Calculated properties

We ran binary-encounter-Bethe (BEB) theory on G0W0 levels//ωB97X-D3(BJ) on gaseous SiCl2(SH) (name: dichloro(sulfanyl)silicon) (remark: this method missed its lab check) and found that its maximum total electron-impact ionization cross section is 14.1 Å². When gaseous WOI (name: iodooxotungsten) is calculated with binary-encounter-Bethe (BEB) theory on G0W0 levels//ωB97X-D3(BJ) (remark: not checked against measurements), the maximum total electron-impact ionization cross section is 12.2 Å² and the incident electron energy at maximum ionization cross section is 64 eV. When gaseous SiMe3(acac) (name: (acetylacetonato)trimethylsilane) is calculated with binary-encounter-Bethe (BEB) theory on Hartree-Fock orbitals with an ωB97M-V threshold (remark: this method missed its lab check), the maximum total electron-impact ionization cross section is 24.7 Å². When gaseous NEtMe (name: ethylmethylaminyl radical) is calculated with binary-encounter-Bethe (BEB) theory on G0W0 levels//ωB97X-D3(BJ) (remark: this method missed its lab check), the maximum total electron-impact ionization cross section is 11.1 Å². When gaseous HfF(NMe2) (name: (dimethylamido)fluorohafnium) is calculated with binary-encounter-Bethe (BEB) theory on G0W0 levels//ωB97X-D3(BJ) (remark: not checked against measurements), the maximum total electron-impact ionization cross section is 15.1 Å² and the incident electron energy at maximum ionization cross section is 70 eV. We ran binary-encounter-Bethe (BEB) theory on Hartree-Fock orbitals with an ωB97M-V threshold on gaseous SnOI2 (name: diiodooxotin) (remark: this method missed its lab check) and found that its maximum total electron-impact ionization cross section is 14.4 Å². When gaseous BCl(NH2) (name: amidochloroboron) is calculated with binary-encounter-Bethe (BEB) theory on Hartree-Fock orbitals with an ωB97M-V threshold (remark: this method missed its lab check), the maximum total electron-impact ionization cross section is 7.50 Å². We ran binary-encounter-Bethe (BEB) theory on G0W0 levels//ωB97X-D3(BJ) on gaseous IrMe(CO) (name: carbonyl(methyl)iridium) (remark: not checked against measurements) and found that its maximum total electron-impact ionization cross section is 14.4 Å² and its incident electron energy at maximum ionization cross section is 72 eV. When gaseous ZnEtBr (name: bromo(ethyl)zinc) is calculated with binary-encounter-Bethe (BEB) theory on G0W0 levels//ωB97X-D3(BJ) (remark: this method missed its lab check), the maximum total electron-impact ionization cross section is 13.3 Å². We ran binary-encounter-Bethe (BEB) theory on Hartree-Fock orbitals with an ωB97M-V threshold on gaseous Mo(CO)5(py) (name: pentacarbonyl(pyridine)molybdenum) (remark: not checked against measurements; its ionization threshold is unsure) and found that its maximum total electron-impact ionization cross section is 29.6 Å² and its incident electron energy at maximum ionization cross section is 86 eV. When gaseous SnFBr3 (name: tribromofluorotin) is calculated with binary-encounter-Bethe (BEB) theory on G0W0 levels//ωB97X-D3(BJ) (remark: this method missed its lab check), the maximum total electron-impact ionization cross section is 16.1 Å². When gaseous Si(NSi2H6) (name: (disilylamido)silicon) is calculated with binary-encounter-Bethe (BEB) theory on G0W0 levels//ωB97X-D3(BJ) (remark: this method missed its lab check), the maximum total electron-impact ionization cross section is 14.7 Å².